Calculated properties

| compound | space group | case | experimental value | method | surface energy γ [J m⁻²] |
|---|---|---|---|---|---|
| (0001) dhcp Co surface | P6$_3$/mmc | 13.9 Å slab | Co (Fm-3m): mean surface energy 1.95 J/m² (solid at melting point) | PBEsol | 2.5 |